Simulation summary

BaPtTe (P63/mmc), (11-20) surface, 6.9 Å film
functional: HSE06
ionisation energy: 3.87 eV